PET-MAD-S 1.6 (machine-learned potential) run on IrScSn [P-62m] finished: Voigt–Reuss–Hill shear modulus = 58.25 GPa, modulus of elasticity (Hill average) = 151.5 GPa, elastic tensor component C11 = 239.9 GPa, elastic tensor component C12 = 107.7 GPa, elastic tensor component C13 = 103.7 GPa, elastic tensor component C33 = 118.7 GPa